[optB88-vdW] tetragonal Ca5Ga(1 0 1) [P4/mmm], 10.9 Å slab: near-Fermi-level density of states (DOS, window half-width ≈ 0.2 eV) = 1.081 states/eV per atom